Computed values

the gas-phase reaction HfCl2(OH)2 → HfCl(OH)2 + Cl was studied in PBE0-D3(BJ), where its d_reactant(Hf-Cl), leaving ligand equals 2.341 Å, its total Wiberg-Mayer bond order to the leaving ligand equals 0.96, its relaxed force constant of the bond that breaks equals 234 N/m, its total Bader charge of the departing ligand in the reactant complex equals -0.66 e and its electronic dissociation energy to unrelaxed fragments equals 535 kJ mol⁻¹.